polar Pca2₁ phase of ZrO2 with 6.25 cat.% Ti, Zr30Ti2O64 SQS (one configuration), (001) film, in-plane strain -1% biaxial, single domain, long axis labelled 1, polarization axis labelled 3 with its sense taken from the fluorite parent by r2SCAN meta-GGA (remark: not checked against measurements) → piezoelectric constant e33 -1.60 C/m², piezoelectric constant e31 -2.53 C/m², piezoelectric constant e32 -2.47 C/m², piezoelectric constant e15 -0.40 C/m², piezoelectric constant e24 0.75 C/m²
wurtzite GaN with Y on 33.3% of the cation sites, (0001) film at -2% biaxial strain, one quasi-random Ga32Y16N48 cell, single domain by r2SCAN+rVV10 (remark: not checked against measurements) → piezoelectric constant e33 1.32 C/m², piezoelectric constant e31 -0.80 C/m², piezoelectric constant e15 -0.59 C/m², piezoelectric constant e31,f of a clamped film -1.48 C/m²
wurtzite AlN with Ca on 4.17% of the cation sites and Hf on 4.17% of the cation sites, stress-free, one quasi-random Al44Ca2Hf2N48 cell, single domain by r2SCAN+rVV10 (remark: not checked against measurements) → piezoelectric constant e33 1.72 C/m², piezoelectric constant e31 -0.63 C/m², piezoelectric constant e15 -0.33 C/m², piezoelectric constant e31,f of a clamped film -1.24 C/m²
wurtzite Al0.83Sc0.17N with Y on 8.33% of the cation sites, stress-free, one quasi-random Al36Sc8Y4N48 cell, single domain by HSE06 hybrid DFT (remark: not checked against measurements) → piezoelectric constant e33 2.19 C/m², piezoelectric constant e31 -0.72 C/m², piezoelectric constant e15 -0.31 C/m², piezoelectric constant e31,f of a clamped film -1.84 C/m²